Calculated properties

| Compound | System | Method | Remark | (+2/+1) charge transition level above the VBM of 4H-SiC [eV] | (+1/0) charge transition level above the VBM of 4H-SiC [eV] | (0/-1) charge transition level above the VBM of 4H-SiC [eV] |
|---|---|---|---|---|---|---|
| near-interfacial interstitial C in a stack of nitrided SiO₂ on the polar faces of 4H-SiC | 5.4 Å into the 4H-SiC from interface 2, the C face, (000-1), of 4H-SiC against nitrided SiO2, bonded to 1 C + 2 Si at charge +2, bonded to 4 Si at charge -2 | HISS | one site in one model; the same calculation in HSE06 missed its lab check | 0.88 | 1.66 | 3.17 |